tetragonal Fe2Co (I4/mmm, tetragonal) was studied in PBEsol, where its volume per atom equals 11.0 A^3/atom.